Simulation summary

[PBEsol on r2SCAN geometries] ScAl (space group Pm-3m), W(Al) center (remark: not checked against measurements): solution energy (against bulk W and bulk Al) = 0.64 eV
[r2SCAN] B-Ta₂O₅, B(O) center, Wyckoff position 8f, coordinated by 2 Ta at 1.92 Å on average: Bader charge of the B atom (defect charge +5) = 2.44 e, Bader charge of the B atom (defect charge +3) = 1.34 e, Bader charge of the B atom (defect charge -2) = -0.14 e, Bader charge of the B atom (defect charge -3) = -0.17 e
[CCSD(T)//ωB97X-D3(BJ)] gas-phase dissociative ionization e⁻ + ZrCl2(OMe)2 → ZrCl2(OMe) + OCH3⁺ (rearranged) + 2 e⁻ (remark: not checked against measurements): thermochemical threshold energy at 0 K = 12.19 eV
[r2SCAN] Br/Ge(100) at a coverage of 3.1 nm⁻² (substrate initially bare with p(2×2) buckled dimers), recoil ejection of Br from the surface, outward normal impulse on an outermost bromine atom bound to 1 surface germanium atom, 1.28 nm² simulation cell at 0 K (remark: on a coarse k-mesh that may miss the band edges): calculated band gap of the slab (before the kick) = 0.79 eV
[HSE06 ΔSCF] amorphous Al₂O₃/amorphous SiO₂ heterostructure, Al atom (bonded to 4 O at 1.75 to 1.94 Å and 1 Al at 2.67 Å; 2.7 Å from the defect's centre; 5.3 Å into the amorphous Al2O3 from the interface) at an O vacancy (charge -2; 5.2 Å into the amorphous Al2O3 from the interface) in a stack (remark: atoms' shifts narrowly missed their lab check; one small model of the interface; the frozen core made Al's shifts 12% off in test molecules): core-level Al 2p binding-energy shift (relative to the mean line inside the amorphous Al2O3 without the defect) = -1.61 eV
[r2SCAN+rVV10 on rev-vdW-DF2 geometries] 4H-SiC(0001) with one OH on every top-layer Si atom, ordered monolayer of the silanetriol C11H27NO3Si (O-H* + R-Si(OH)3 → O-Si(OH)2R* + H2O, R = 11-aminoundecyl) (remark: not checked against measurements; on the hexagonally stacked one of this polytype's two terraces; the silanes aren't cross-linked; a small difference, which magnifies errors): reaction energy per added molecule (on going from 3.49 to 4.07 per nm², negative if favourable) = -1.8 eV, reaction energy per added molecule (on going from 4.07 to 4.88 per nm², negative if favourable) = 1.8 eV
[r2SCAN ΔSCF] a-InGaZnO₄ (cooling rate 3 K/ps), Ga atom (with a share of the trapped electrons; neighbours O at 1.83 and 1.90 Å; H at 1.65 Å; nearest metal In at 2.86 Å; 1.37 Å from the defect) at an O vacancy with one H 2.3 Å away (charge -1; as H on metal; the missing O was bonded to 2 In and 1 Ga; the metals nearest to the vacant site are Ga at 1.4 Å, In at 1.8 Å, In at 2.2 Å, Ga at 3.3 Å and Zn at 3.5 Å) (remark: not checked against measurements; a learned potential made the glass; metals trap two of the electrons, and in HSE06 such forms are almost never as stable as charge +1; without the cell's charged background, about 0.2 eV higher per unit of positive charge): core-level Ga 2p binding-energy shift (relative to its element's mean in the defect-free film) = -0.39 eV
[G0W0@ωB97X-D3(BJ)//ωB97X-D3(BJ)] gaseous thd, name: the neutral radical of the 2,2,6,6-tetramethyl-3,5-heptanedionato ligand (remark: not checked against measurements): binding energy of occupied level 1 (counted from the highest, with levels of like energy grouped) = 9.6 eV, binding energy of occupied level 2 (counted from the highest, with levels of like energy grouped) = 9.8 eV, binding energy of occupied level 3 (counted from the highest, with levels of like energy grouped) = 10.0 eV, binding energy of occupied level 4 (counted from the highest, with levels of like energy grouped) = 10.3 eV, binding energy of occupied level 5 (counted from the highest, with levels of like energy grouped) = 11.8 eV, binding energy of occupied level 6 (counted from the highest, with levels of like energy grouped) = 12.2 eV
[ωB97M-V//ωB97X-D3(BJ)] the gas-phase dissociation Ru(vtms)(CO)3⁺ → Ru(vtms)(CO)2 + CO⁺, vtms: vinyltrimethylsilane (remark: not checked against measurements): dissociation energy at 0 K = 8.80 eV
[DD-PBE0 on HSE06 geometries] monoclinic ZrO2 (space group P21/c), Pt on Zr's site, charge +2, spin 1, about C1 symmetry, nucleus: O with 3 Zr at 2.05 to 2.20 Å, 2.76 Å from the atom with the most spin (remark: a lower, rearranged state exists): isotropic ¹⁷O hyperfine coupling a = -3.79 MHz, axial ¹⁷O hyperfine coupling b (A∥ = a + 2b) = -4.19 MHz, net spin on the atom (in its Voronoi cell) = 0.048 electrons
[r2SCAN + one-dimensional multiphonon theory with HSE06 coupling] CuAu-I ordered InGaAs2 (space group P-4m2), Sb on Ga's site, net spin 0 μB at charge +2 and 1 μB at charge +1 (remark: other routes probably dominate; such values missed their lab check badly, and real capture can be far faster): direct multiphonon capture cross-section at 300 K (hole capture at charge +1) = 2.1e-17 cm²
[r2SCAN+rVV10] shorted MIM capacitor with a wurtzite AlN(0001) dielectric and Pt(111) electrodes, 8 cation planes thick, fcc Pt strained to fit the film, abrupt single-domain model, with 2/3 N added for each outermost cation at its top interface, polarized away from the top interface, planes counted from the interface that the polarization points away from (remark: not checked against measurements; an electrode reconstructed): mean cation Bader charge in cation plane 1 = 2.38 e, mean cation Bader charge in cation plane 2 = 2.40 e, mean cation Bader charge in cation plane 3 = 2.40 e, mean cation Bader charge in cation plane 4 = 2.40 e, mean cation Bader charge in cation plane 5 = 2.40 e, mean cation Bader charge in cation plane 6 = 2.40 e